DFT results

1. cyclo[CH(O)CH₂CH₂CHCHCH]_ads → cyclo[CCHCH(O)CH₂CH₂CH]_ads + H_ads at the ruthenium (0001) surface: r2SCAN+rVV10//rev-vdW-DF2 (remark: the same calculation in rev-vdW-DF2 missed its lab check) activation energy (Ea) relative to the adsorbed reactant state 0.56 eV
2. reaction Mo(PhEt)* → Mo(cyclo[C(CHCH3)CHCHCHCHCH])* + H* on Mo(321), PhEt: ethylbenzene: optB88-vdW//rev-vdW-DF2 (remark: the same calculation in rev-vdW-DF2 missed its lab check; the barrier may be too low, as DFT didn't follow the whole path) activation energy (Ea) relative to the adsorbed reactant state 0.27 eV